- glassy Fe–Cr–B (52 at.% Fe, 25 at.% Cr and 23 at.% B): r²SCAN (remark: a learned potential made the glass; this method failed its lab check) κ_lat at T = 300 K 0.87 W/(m·K)
- amorphous Co65Fe23B6Zr6: r²SCAN (remark: a learned potential made the glass; this method failed its lab check) κ_lat at T = 300 K 0.90 W/(m·K)
- glassy Fe–Y–B (76 at.% Fe, 8 at.% Y and 16 at.% B): r²SCAN (remark: a learned potential made the glass; this method failed its lab check) κ_lat at T = 300 K 0.76 W/(m·K)
- glassy Fe–Co–B (40 at.% Fe, 25 at.% Co and 35 at.% B): r²SCAN (remark: a learned potential made the glass; this method failed its lab check) κ_lat at T = 300 K 0.85 W/(m·K)
- glassy Fe–Co–P (54 at.% Fe, 23 at.% Co and 23 at.% P): r²SCAN (remark: a learned potential made the glass; this method failed its lab check) κ_lat at T = 300 K 0.84 W/(m·K)
- glassy Co–Zr–B (59 at.% Co, 11 at.% Zr and 30 at.% B): r²SCAN (remark: a learned potential made the glass; this method failed its lab check) κ_lat at T = 300 K 0.75 W/(m·K)
- amorphous Fe65B28C7: r²SCAN (remark: a learned potential made the glass; this method failed its lab check) κ_lat at T = 300 K 0.79 W/(m·K)
- glassy Fe–Co–Nb–P (59 at.% Fe, 18 at.% Co, 16 at.% Nb and 7 at.% P): r²SCAN (remark: a learned potential made the glass; this method failed its lab check) κ_lat at T = 300 K 0.85 W/(m·K)
- glassy Co–Si–B (82 at.% Co, 6 at.% Si and 12 at.% B): r²SCAN (remark: a learned potential made the glass; this method failed its lab check) κ_lat at T = 300 K 0.94 W/(m·K)
- glassy Fe–Co–B–P (55 at.% Fe, 18 at.% Co, 8 at.% B and 19 at.% P): r²SCAN (remark: a learned potential made the glass; this method failed its lab check) κ_lat at T = 300 K 0.81 W/(m·K)
- glassy Fe–Ta–B (64 at.% Fe, 10 at.% Ta and 26 at.% B): r²SCAN (remark: a learned potential made the glass; this method failed its lab check) κ_lat at T = 300 K 0.70 W/(m·K)
- glassy Fe–Co–B (54 at.% Fe, 24 at.% Co and 22 at.% B): r²SCAN (remark: a learned potential made the glass; this method failed its lab check) κ_lat at T = 300 K 0.89 W/(m·K)
- amorphous Co81P19: r²SCAN (remark: a learned potential made the glass; some cells are partly ordered; this method failed its lab check) κ_lat at T = 300 K 0.86 W/(m·K)
- amorphous Fe82B6Co6Zr6: r²SCAN (remark: a learned potential made the glass; this method failed its lab check) κ_lat at T = 300 K 0.86 W/(m·K)
- glassy Fe–B (87 at.% Fe and 13 at.% B): r²SCAN (remark: a learned potential made the glass; this method failed its lab check) κ_lat at T = 300 K 0.94 W/(m·K)
- amorphous W70Pd18Co12: r²SCAN (remark: a learned potential made the glass; some cells are partly ordered; this method failed its lab check) κ_lat at T = 300 K 0.57 W/(m·K)
- glassy Co–Ta (89 at.% Co and 11 at.% Ta): r²SCAN (remark: a learned potential made the glass; some cells are partly ordered; this method failed its lab check) κ_lat at T = 300 K 0.81 W/(m·K)
- glassy Fe–P (87 at.% Fe and 13 at.% P): r²SCAN (remark: a learned potential made the glass; this method failed its lab check) κ_lat at T = 300 K 0.91 W/(m·K)
- glassy Co–Fe–P (44 at.% Co, 36 at.% Fe and 20 at.% P): r²SCAN (remark: a learned potential made the glass; this method failed its lab check) κ_lat at T = 300 K 0.87 W/(m·K)
- glassy Ni–Fe–Co–P (59 at.% Ni, 17 at.% Fe, 6 at.% Co and 18 at.% P): r²SCAN (remark: a learned potential made the glass; this method failed its lab check) κ_lat at T = 300 K 0.88 W/(m·K)
- glassy Fe–Mo–Si–B (62 at.% Fe, 7 at.% Mo, 10 at.% Si and 21 at.% B): r²SCAN (remark: a learned potential made the glass; this method failed its lab check) κ_lat at T = 300 K 0.81 W/(m·K)
- glassy Co–Si–B (65 at.% Co, 15 at.% Si and 20 at.% B): r²SCAN (remark: a learned potential made the glass; this method failed its lab check) κ_lat at T = 300 K 0.89 W/(m·K)
- amorphous Fe64B26Ni10: r²SCAN (remark: a learned potential made the glass; this method failed its lab check) κ_lat at T = 300 K 0.91 W/(m·K)
- glassy Fe–Ni–Ta–B (64 at.% Fe, 18 at.% Ni, 8 at.% Ta and 10 at.% B): r²SCAN (remark: a learned potential made the glass; this method failed its lab check) κ_lat at T = 300 K 0.76 W/(m·K)